Computed values

PtNa2H2F8 (C2/m, no. 12) / r2SCAN / nearest-neighbour H–F distance: 0.96 angstrom / nearest-neighbour Pt–F distance: 1.94 angstrom / nearest-neighbour Na–F distance: 2.34 angstrom
ZnSrSb2 (P4/nmm, no. 129) / r2SCAN+rVV10 / nearest-neighbour Zn–Sb distance: 2.75 angstrom / first-neighbor distance r(Sb–Sb): 3.10 angstrom / nearest-neighbour Sr–Sb distance: 3.41 angstrom
CuAlS2O8 (C2/m, no. 12) / r2SCAN / nearest-neighbour S–O distance: 1.46 angstrom / nearest-neighbour Al–O distance: 1.86 angstrom / nearest-neighbour Cu–O distance: 1.86 angstrom
IrCoZr4 (I422, no. 97) / r2SCAN / nearest-neighbour Zr–Co distance: 2.77 angstrom / nearest-neighbour Zr–Ir distance: 2.77 angstrom
Eu2AsI (R-3m, no. 166) / r2SCAN+rVV10 / nearest-neighbour Eu–As distance: 3.00 angstrom / nearest-neighbour Eu–I distance: 3.40 angstrom
Sn3IrS (C2/c, no. 15) / r2SCAN / nearest-neighbour Ir–Sn distance: 2.54 angstrom / nearest-neighbour Sn–S distance: 2.73 angstrom
Cu2PdBa2 (C2/m, no. 12) / r2SCAN / first-neighbor distance r(Cu–Cu): 2.44 angstrom / nearest-neighbour Pd–Cu distance: 2.60 angstrom / nearest-neighbour Ba–Cu distance: 3.18 angstrom
Ca2MnO7P (Cm, no. 8) / r2SCAN+U / nearest-neighbour P–O distance: 1.53 angstrom / nearest-neighbour Mn–O distance: 1.65 angstrom / nearest-neighbour Ca–O distance: 2.29 angstrom
FeZrSi (P4/nmm, no. 129) / r2SCAN / nearest-neighbour Fe–Si distance: 2.46 angstrom / nearest-neighbour Zr–Si distance: 2.73 angstrom
Y2OSeF2 (P63/m) / r2SCAN / nearest-neighbour Y–O distance: 2.25 angstrom / nearest-neighbour Y–F distance: 2.35 angstrom / nearest-neighbour Y–Se distance: 3.02 angstrom
Al2CoSc (Pnma, no. 62) / r2SCAN / nearest-neighbour Co–Al distance: 2.38 angstrom / nearest-neighbour Sc–Co distance: 2.57 angstrom
GeBr4 (P21/c, no. 14) / r2SCAN+rVV10 / nearest-neighbour Ge–Br distance: 2.28 angstrom
Au2Pd2Hf (C2/m, no. 12) / r2SCAN / nearest-neighbour Hf–Pd distance: 2.78 angstrom / nearest-neighbour Pd–Au distance: 2.84 angstrom
ordered Hf0.5Ti1.5Ga (Pmc21, no. 26) / r2SCAN / nearest-neighbour Ti–Ga distance: 2.59 angstrom / nearest-neighbour Hf–Ga distance: 2.79 angstrom
Ta5Ga4 (P63/mcm) / r2SCAN / nearest-neighbour Ta–Ga distance: 2.59 angstrom / first-neighbor distance r(Ta–Ta): 2.71 angstrom
Pd9V2Hf (I4/mmm, no. 139) / r2SCAN / first-neighbor distance r(Pd–Pd): 2.73 angstrom / nearest-neighbour V–Pd distance: 2.74 angstrom / nearest-neighbour Hf–Pd distance: 2.78 angstrom
Zn4Au6Ca (P-6m2, no. 187) / r2SCAN / nearest-neighbour Au–Zn distance: 2.55 angstrom / nearest-neighbour Ca–Au distance: 3.23 angstrom
CdAs2 (P21/c, no. 14) / r2SCAN+rVV10 / first-neighbor distance r(As–As): 2.42 angstrom / nearest-neighbour Cd–As distance: 2.60 angstrom
RhCoMn6 (P4/mmm, no. 123) / r2SCAN / nearest-neighbour Mn–Co distance: 2.58 angstrom / first-neighbor distance r(Mn–Mn): 2.58 angstrom / nearest-neighbour Mn–Rh distance: 2.68 angstrom
Sn4PtPd2 (C2/m, no. 12) / r2SCAN / nearest-neighbour Pd–Sn distance: 2.69 angstrom / nearest-neighbour Pt–Sn distance: 2.71 angstrom
La3AuO (Pnma) / r2SCAN+rVV10 / nearest-neighbour La–O distance: 2.59 angstrom / nearest-neighbour La–Au distance: 3.06 angstrom
Ta4Ga2C (Pbam) / r2SCAN / nearest-neighbour Ta–C distance: 2.16 angstrom / first-neighbor distance r(Ga–Ga): 2.70 angstrom
RhNi2Te6 (P-31m, no. 162) / r2SCAN+rVV10 / nearest-neighbour Ni–Te distance: 2.58 angstrom / nearest-neighbour Rh–Te distance: 2.64 angstrom
P5N5Br10 (P-1) / r2SCAN+rVV10 / nearest-neighbour P–N distance: 1.57 angstrom / nearest-neighbour P–Br distance: 2.17 angstrom